First-principles data

[DD-r2SCANH with spin-orbit coupling] Al1 Ga1 P2 (No. 186): lowest direct band-to-band transition energy minus band gap in DD-r2SCANH = 0.13 eV
[hybrid DFT (HSE06)] β-K2SO4-type Tl₂SeO₄: magnetic moment per atom = 0.0 μB/atom
[r2SCAN+rVV10] PrLuSe3 (Cmcm) (remark: 4f moments left out): magnetic moment per atom = 0.0 μB/atom
[DFT (r2SCAN)] O3 Y2 (No. 167): D_calc = 5.15 g/cm^3, energy above the convex hull of competing phases = 50 meV/atom, atomization energy per atom = 7.17 eV per atom [measured: O3 Y2 (Ia-3): cohesive energy 7.257 eV per atom (heats of formation); O3 Y2 (bcc, Ia-3): density 5.03 g/cm³]